[DFT-LDA] roquesite (copper indium sulfide), (110) surface, slab thickness = 7.8 Å (remark: doubtful: it includes the strain energy of another functional's geometry): E_surf = 0.6 J m-2
[GGA-PBE] CoCu (P2/m), (001) surface, 12.1 Å film (remark: doubtful: it includes the strain energy of another functional's geometry): E_surf = 1.6 J m-2
[r2SCAN meta-GGA] Al2CS (R3m, rhombohedral), (11-20) surface, slab thickness = 3.5 Å (remark: doubtful: it includes the strain energy of another functional's geometry): E_surf = 0.8 J m-2
[MACE-MPA-0 (machine-learned potential)] Pb2ZrTiO6 (Amm2), (010) surface, 4.0 Å film: E_surf = 0.8 J m-2
[revPBE] antifluorite Mg2Sn (Fm-3m), (111) surface, 3.9 Å film (remark: doubtful: it includes the strain energy of another functional's geometry): E_surf = 0.5 J m-2
[MACE-MPA-0 (machine-learned potential)] AuCuSn2 (P-6m2, hexagonal), (11-20) surface, slab thickness = 10.8 Å: E_surf = 0.6 J m-2
[r2SCAN meta-GGA] LaPd2Zn (P6_3/mmc, hexagonal), (10-10) surface, slab thickness = 3.8 Å (remark: doubtful: it includes the strain energy of another functional's geometry): E_surf = 1.4 J m-2
[MACE-MPA-0+D3(BJ) (machine-learned potential)] ordered Hf0.5Ti0.5O2 (P2/c, monoclinic), (001) surface, slab thickness = 10.3 Å: E_surf = 1.3 J m-2
[PET-MAD-S 1.6 (machine-learned potential)] AgAl (R-3m), (11-20) surface, 10.4 Å film: E_surf = 1.1 J m-2
[GGA-PBEsol] Ruddlesden-Popper Ba2PbO4 (I4/mmm), (001) surface, 19.9 Å film: E_surf = 0.6 J m-2
[GGA-PBEsol] titania (Pnma, orthorhombic), (001) surface, slab thickness = 9.0 Å: E_surf = 0.8 J m-2 [observed: TiO2 (rutile, P42/mnm): mean surface energy 2.2 J/m² (calorimetry)]
[GGA-PBEsol] Ga2PSb (P3m1), (11-20) surface, 8.3 Å film (remark: doubtful: it includes the strain energy of another functional's geometry): E_surf = 0.5 J m-2